Computed values

| crystal | symmetry | case | method | result | measured |
|---|---|---|---|---|---|
| Zn2TeSe | P-4m2 | selenium-on-tellurium antisite, in the growth that favours it most | r2SCAN+rVV10 with HSE06 band edges | formation energy with Fermi level at valence band top (charge 0) -0.07 eV | - |
| Zn2CdMgSe4 | I-42m | substitutional aluminum impurity at the zinc site, in the growth that favours it most | r2SCAN+rVV10 with HSE06 band edges | formation energy with Fermi level in mid gap -0.35 eV | - |
| clinoenstatite (MgSiO3) | P21/c | - | r2SCAN meta-GGA | formation energy -3.07 eV per atom | formation enthalpy -1547.8 kJ/mol (clinoenstatite, 298.15 K) |
| In2Sr6N(1 1 1) slab | Fm-3m | Sr3In termination above N | r2SCAN meta-GGA | moment within spheres of topmost atoms (In) 0.28 μB | - |
| AlMgLa3S7(10-10) slab | P63 | S termination above S and La, from the bulk band edges | r2SCAN meta-GGA | electron affinity 3.34 eV | - |
| Cs2LiAl3F12 | R-3m | interstitial F | r2SCAN with HSE06 band edges | unpaired electrons (charge 0) 1; unpaired electrons (charge -1) 0.00 | - |
| AgCsO(1 0 1) slab | I4/mmm | half a plane of Cs termination above O | r2SCAN+rVV10 | surface energy 0.40 J/m² | - |
| CuLaOTe(1 0 2) slab | P4/nmm | CuO termination above Te | r2SCAN meta-GGA | surface energy 0.49 J/m² | - |
| Ga3IrCa4(1 0 0) slab | Pmm2 | Ca2IrGa termination above Ca2Ga2 | r2SCAN meta-GGA | work function 2.97 eV | - |
| Sc16O15(0001) slab | R-3m | half a plane of Sc termination above 4 O and 4 Sc and, on the other side, half a plane of Sc termination above 4 O | r2SCAN meta-GGA | mean surface energy 1.69 J/m²; mean tensile surface stress averaged over directions 0.9 N/m | - |
| C10H8CoN6O4S2 | P-1 | - | r2SCAN+rVV10 | theoretical least direct gap 1.06 eV | - |
| Sr2As(1 0 1) slab | I4/mmm | Sr termination above Sr and As and, on the other side, Sr termination above As | r2SCAN+rVV10 | mean surface energy 0.51 J/m²; mean tensile surface stress averaged over directions 1.0 N/m | - |
| Zr3O(0001) slab | R-3c | half a plane of O termination above 3 Zr | r2SCAN meta-GGA | work function 4.12 eV | - |
| TiHf3O8 | I-42m | pair of Hf_Ti and Ti_Hf antisite defects, charge: 0 | r2SCAN meta-GGA | energy to exchange two nearby atoms 0.37 eV | - |
| FeCe2BaS5(1 0 1) slab | I4/mcm | 1.5 S (out of 2 S) termination above Ce | r2SCAN meta-GGA | work function 4.65 eV | - |
| VSe(11-20) slab | P63/mmc | Se termination above V | r2SCAN meta-GGA | moment within spheres of topmost atoms (V) 2.25 μB | - |